single O₂ molecule in an interstitial position in low-density (4.75 g/cm³) amorphous InGaZnO₄, void-adjacent site where it sits as triplet O₂ in charge state 0, one O not bonded to any metal, the other bonded to Zn at 2.45 Å by r²SCAN (remark: a learned potential made the glass; not checked against measurements, and a related check on crystals missed; one site in one model; includes a lasting rearrangement of the glass) => (0/−1) acceptor level below the conduction band 0.50 eV